Calculated properties

Compound	Symmetry	System	Method	Remark	Formation energy with Fermi level in mid gap [eV]
RbLaW2O8	C2/m	La on Rb's site, in the growth that favours it most	r2SCAN with HSE06 band edges	further charges may be stable	-1.13